First-principles data

| Compound | System | Theory | Remark | Result |
|---|---|---|---|---|
| gas-phase reaction GeH4 + CH3CH(CH3)OH → GeH3OCH(CH3)2 + H2 | - | ωB97M-V//ωB97X-D3(BJ) | this method missed its lab check on activation energies | Δ‡H at 298 K (singlet PES, referenced to separated reactants) 175.3 kJ/mol |
| tetragonal P42/nmc Hf0.5Zr0.5O2 co-doped with La on 3.12% of cation sites and H on 1.56% of anion sites | relaxed lattice parameters and positions (zero stress), one Zr16Hf15LaO63H SQS, no configurational averaging | r²SCAN | not checked against measurements | mean electronic dielectric constant 4.90 |
| Si3N4 on the polar faces of Al0.25Ga0.75N | N atom (bonded to 3 Si at 1.70 to 1.78 Å; 1.8 Å from the defect's centre; 3.7 Å into the amorphous Si3N4 from the interface at the N face (000-1) of Al0.25Ga0.75N) at a Si dangling bond (backed by three N) (charge 0; spin moment 1 μB; 5.1 Å into the amorphous Si3N4 from the interface at the N face (000-1) of Al0.25Ga0.75N) in a stack | PBEsol ΔSCF on HSE06 geometries | atoms' shifts narrowly missed their lab check; one small model of the interface; the mean of any spin-split line; includes this model's interface dipole | N 1s core-level shift relative to the mean binding energy inside defect-free Al0.25Ga0.75N -0.02 eV |
| HBr adsorbed on fluorinated MgO(111), with 13.1 bridging F per nm² | coverage 1.09 per nm², intact | RPBE-D3//r²SCAN+rVV10 | not checked against measurements | E_slab+ads − E_slab − E_ads,free -0.19 eV |
| TMSCl on clean IrO2(110) | intact molecule, surface coverage 0.83 nm^-2 | r²SCAN+rVV10 | the thin slab distorts; at best metastable, as a reacted form is lower in r2SCAN+rVV10 | distortion energy of the surface on adsorption 0.17 eV; energy cost of distorting the adsorbate from its free geometry to its adsorbed geometry 0.26 eV; E_int between the deformed adsorbate and surface -2.59 eV; dispersion component of the adsorption energy from the nonlocal correlation functional -0.56 eV |
| gas-phase dissociative ionization e⁻ + Te(OH)(OtBu) → Te(OH)⁺ + OtBu + 2 e⁻ | - | ωB97M-V//ωB97X-D3(BJ) | not checked against measurements | thermodynamic threshold energy at 0 K 11.03 eV |
| amorphous Ga-Zn oxide (Ga:Zn = 1:5) | O atom (bonded to 4 Zn; 2.37 Å from the defect) at interstitial H (charge +1; as a hydroxyl; nearest metals Zn at 2.3 Å, Zn at 2.3 Å, Zn at 2.5 Å, Zn at 2.6 Å and Zn at 2.6 Å) | HSE06 on r²SCAN geometries | such values missed their lab check; a learned potential made the glass | ¹⁷O C_Q 2.94 MHz |
| Si4O5N2 on (001)-oriented Si | Si dangling bond (backed by three Si, a model of the Pb1 centre) with Sb in place of the Si near the interface, in the silicon, 1.1 Å away from interface 2 | HISS | one site in one model; shallow levels aren't counted | stable charge q for EV ≤ EF ≤ EC of Si 0.00 e |
| a-In-Zn-O (cation ratio In:Zn = 1:1) | O atom (bonded to 2 In and 2 Zn; 2.41 Å from the defect) at an O vacancy (charge +2; the missing O was bonded to 2 In and 2 Zn; nearest metals Zn at 2.4 Å, In at 2.5 Å, Zn at 2.7 Å, In at 2.8 Å and Zn at 2.9 Å) | r²SCAN | such values missed their lab check; a learned potential made the glass | ¹⁷O C_Q 2.94 MHz; ηQ 0.65 |
| slab model of the antipolar orthorhombic Pbca Hf0.5Zr0.5O2 (001) surface (free-standing, 6 cation layers) | orientation indexed in a 10.0 × 5.2 × 5.1 Å cell, Hf/Zr plane-by-plane ordering, bare, Sr_Hf (1) with V_O (1) per 53 Å² cell, dopants in the middle of the film | r²SCAN+rVV10 | not checked against measurements; the doped film is only metastable; the k-mesh can miss a band edge | ionization energy of the surface with the higher vacuum level 7.34 eV; ionization potential (IP) at the face with the lower vacuum level 7.09 eV; electron affinity of the surface with the higher vacuum level 3.35 eV; EA (lower-vacuum-level face) 3.09 eV; calculated bandgap (counting any surface states) 4.00 eV |
| clean (10-10) surface of GaN | W atom (in F5W; bonded to 5 F, and to N of the surface) of the adsorbed product of the step WF6 → WF5* + F*, coverage 1.01 × 10¹⁴ cm⁻² | PBEsol ΔSCF on r²SCAN+rVV10 geometries | not checked against measurements; the product may have lower forms; less sure, as electrons probably drifted into a level that the hole pulls down; less sure for a transition metal in a compound | W 4f7/2 binding energy shift relative to W bonded to 6 F in gas-phase WF6 -4.39 eV |
| polar orthorhombic (Pca21) HfO2 with Ca on 3.12% of the cation sites and Mo on 3.12% of the cation sites | mechanically free, single SQS configuration Hf30CaMoO64, uniform polarization flip, spacer layers turn polar and polar layers turn into spacers | GGA-PBEsol | not checked against measurements | energy difference between the reversed and initial states at fixed dopant positions 0.6 meV per formula unit; spontaneous polarisation along c, taken as half the switched charge 53.7 μC cm⁻² |